DFT results

one-shot HSE06 on r2SCAN+rVV10 orbitals and geometries gives a free-standing (001) slab of polar orthorhombic (Pca21) Hf$_{0.5}$Zr$_{0.5}$O$_2$ with 6 cation layers (H$_2$O coverage of 2 per 26 Å² on each side, polar axis along [001], Hf and Zr on alternating planes, faces identified by the as-cut polarization) (remark: not checked against measurements; the film left that phase as it relaxed, and what it became depends on the search) a slab energy in excess of the bulk crystal and free H$_2$O at 0 K, divided by the total area of both surfaces of -0.120 J/m^2 and a ΔE vs. bulk m-phase (P21/c) and free H$_2$O at 0 K of 33.8 meV per cation. LDA on r2SCAN+rVV10 geometries gives a free-standing (100) film of 8 cation layers cut from tetragonal (P42/nmc) HfO2 (indexed on a 3.6 × 3.6 × 5.2 Å cell, at +3% biaxial strain, bare) (remark: not checked against measurements; the film left that phase as it relaxed, and what it became depends on the search) a surface excess energy per unit area, averaged over both sides and referenced to the equally strained crystal of 1.467 J/m^2, an E − E$_{bulk}$(monoclinic P21/c, unstrained) of 649.9 meV per cation and an absolute vacuum-level difference between the two surfaces of 0.00 eV. one-shot HSE06 on r2SCAN+rVV10 orbitals and geometries gives a free-standing (001) slab of polar orthorhombic (Pca21) ZrO$_2$ with 6 cation layers (polar axis ∥ c, NH$_3$ coverage of 2 per 27 Å² cell on each face, face signs from as-cut P) (remark: not checked against measurements; the film left that phase as it relaxed, and what it became depends on the search) a slab energy in excess of the bulk crystal and free NH$_3$ at 0 K, divided by the total area of both surfaces of 0.622 J/m^2 and a ΔE vs. bulk m-phase (P21/c) and free NH$_3$ at 0 K of 235.1 meV per cation. r2SCAN+rVV10 gives a freestanding 2-cation-layer (001) slab cleaved from bulk C2/m β-Ga$_2$O$_3$ (indexed with a = 12.2 Å, b = 3.0 Å, c = 5.8 Å, no adsorbates) (remark: not checked against measurements; the film left that phase as it relaxed, and what it became depends on the search) a surface excess energy per unit area relative to the parent crystal, averaged over both sides of 1.170 J/m^2, an energy relative to the bulk β (C2/m) phase of 680.1 meV per cation and an absolute vacuum-level difference between the two surfaces of 0.00 eV.